DFT results

NbI2BrCl (Pmmm) / r2SCAN+rVV10 / crystallographic density Dx: 4.75 g cm⁻³ / decomposition energy (negative if stable): 43 meV per atom / E_coh per atom: 3.43 eV/atom
VO2 (Cm) / r2SCAN+U / crystallographic density Dx: 4.75 g cm⁻³ / decomposition energy (negative if stable): 56 meV per atom [experiment: VO2 (monoclinic, P21/c): density 4.65 g/cm³ (X-ray density)]
Y2CH2 (P-3m1) / PBE / crystallographic density Dx: 4.56 g cm⁻³ / decomposition energy (negative if stable): 13 meV per atom / E_coh per atom: 4.70 eV/atom / electronic DOS g(EF): 0.08 per eV per atom
KSmPdO3 (C2/m) / PBE / crystallographic density Dx: 6.01 g cm⁻³ / decomposition energy (negative if stable): 23 meV per atom